{"formula": "hydroxylated (101) face of α-cristobalite (SiO₂) bearing 4.9 Q³ silanols per nm²", "case": "etch step (*CH2)2(*O)SiF + HF(g) + NH3(g) → (*CH2)2SiF2 + *OH + NH3(g) (HF breaking the Si-O back bond, with NH3 as the proton's relay; CH2 in place of two of the site's O neighbours), lateral cell size: 1.63 nm²", "xc": "transition-state theory on r²SCAN+rVV10", "remark": "this method missed its lab check on barriers", "log10 of the rate constant of crossing the barrier in s⁻¹ (from the adsorbed state, 25 °C)": -18.5, "log10 of the rate constant of crossing the barrier in s⁻¹ (from the adsorbed state, 250 °C)": -6.1, "log10 of the rate constant of crossing the barrier in s⁻¹ (from the adsorbed state, 600 °C)": 0.5}